Calculated properties

## amorphous HfO₂ with 6.7 OH/nm², tetrakis(dimethylamido)hafnium adsorbed on a full inhibitor layer of 1-octanethiol (bound by OctSH + OH* → C8H17S* + H2O; 4.2 per nm²), 1.19 nm² cell, gas at 10 Pa
transition-state theory on optB88-vdW//r2SCAN+rVV10 results
remark: not checked against measurements; one patch of a glass that a learned potential made; with estimated vibrations
log10 of the equilibrium fractional coverage by the intact molecule, ignoring reactions (250 °C): -7.4

## clean (100)-oriented TiN surface, reaction Mo(CO)6 → Mo(CO)5* + CO* at a full inhibitor layer of 1,2,4-triazole (bound by triazole → C2H2N3* + ½ H2; 5.6 per nm²), 1.78 nm² cell
r2SCAN+rVV10 results
remark: not checked against measurements; from a constrained structure, not a true saddle; its electronic state is in doubt
transition-state energy (relative to the separated reactants): 3.77 eV
activation barrier (from the adsorbed state): 4.44 eV
shift of the transition-state energy by the inhibitor (inhibited less uninhibited surface, each at its best site): 4.85 eV